Calculated properties

Task: estimate the PBEsol ΔSCF on r²SCAN+rVV10 geometries result for a surface Zr atom (bonded to 6 O, and to O of the adsorbate; 1.3 Å below the adsorbate-free surface's top heavy atom; one of 2 alike) beside reacted acetylacetone (enol) (split into C5H7O2 (on Zr) and H (on O)) on bare ($\bar{1}$11) surface of monoclinic ZrO$_{2}$ (coverage 0.75 per nm²) (remark: its lab check passed, but had no case like this; its calibration, in a metal, may not carry over; other products may be lower; less sure for a transition metal in a compound).
Answer: Zr 3d5/2 XPS peak position on a binding-energy scale zeroed at the adsorbate-free surface's vacuum level and calibrated with one measured line 186.49 eV